First-principles data

Y on Hf's site next to interstitial H in HfO2 in Pca21 (charge -1, spin 1/2, about C1 symmetry) was studied in PBEsol on HSE06 geometries (remark: this charge is never the stable one; the electron may be partly the host's own), where its total spin-up minus spin-down population of the H atoms equals 0.43 electrons, its total spin-up minus spin-down population of the Hf atoms equals 0.12 electrons, its total spin-up minus spin-down population of the O atoms equals 0.46 electrons and its total spin-up minus spin-down population of the Y atoms equals 0.00 electrons. Within DD-PBE0 on HSE06 geometries, a pair made of Ta on the Hf site and a H interstitial defect in ordered Hf0.5Zr0.5O2 in Pc, #7 (polar orthorhombic polymorph, (001) planes occupied alternately by hafnium and zirconium, defect with net charge -1, electron spin 1/2 and symmetry close to C1) is found to have a total spin-up minus spin-down population of the H atoms of 0.05 electrons, a total spin-up minus spin-down population of the Hf atoms of 0.04 electrons, a total spin-up minus spin-down population of the O atoms of 0.22 electrons, a total spin-up minus spin-down population of the Ta atoms of 0.65 electrons and a total spin-up minus spin-down population of the Zr atoms of 0.04 electrons. A pair made of Ti on the Mg site and a H interstitial defect in B1 magnesium oxide (q = 0, S = 1/2, approximate Cs symmetry) was studied in PBEsol on HSE06 geometries, where its total spin-up minus spin-down population of the H atoms equals 0.02 electrons, its total spin-up minus spin-down population of the Mg atoms equals 0.03 electrons, its total spin-up minus spin-down population of the O atoms equals 0.11 electrons and its total spin-up minus spin-down population of the Ti atoms equals 0.84 electrons. Within PBEsol on HSE06 geometries, N on O's site next to interstitial H in hexagonal La2O3 in P-3m1 (charge +1, spin 1/2, on the O site with 6 La at a mean 2.73 Å, about C1 symmetry) (remark: this charge is never the stable one; another electronic state than HSE06's) is found to have a total spin-up minus spin-down population of the H atoms of 0.05 electrons, a total spin-up minus spin-down population of the La atoms of 0.03 electrons, a total spin-up minus spin-down population of the N atoms of 0.62 electrons and a total spin-up minus spin-down population of the O atoms of 0.30 electrons. Within DD-PBE0 on HSE06 geometries, a pair made of O on the P site and a H interstitial defect in zinc-blende indium phosphide (defect charge +1, electron spin 1/2, point symmetry close to C_3v) (remark: this charge is never the stable one) is found to have a total spin-up minus spin-down population of the H atoms of 0.24 electrons, a total spin-up minus spin-down population of the In atoms of 0.37 electrons, a total spin-up minus spin-down population of the O atoms of 0.06 electrons and a total spin-up minus spin-down population of the P atoms of 0.33 electrons. Si on Zr's site next to interstitial H in monoclinic ZrO2 in P21/c (charge 0, spin 1/2, about C1 symmetry) was studied in hybrid DFT (HSE06) (remark: this charge is never the stable one), where its total spin-up minus spin-down population of the H atoms equals 0.23 electrons, its total spin-up minus spin-down population of the O atoms equals 0.35 electrons, its total spin-up minus spin-down population of the Si atoms equals 0.39 electrons and its total spin-up minus spin-down population of the Zr atoms equals 0.03 electrons.